Simulation summary

Cd4SSe2Te in I-42m by PET-MAD-S 1.6 (machine-learned potential) → mean atomic volume 29.4 A^3/atom
Mg2Cd8S6TeSe3 in Pm, P = 4 GPa by r²SCAN → directionally averaged hole effective mass (harmonic mean) 0.522 m_0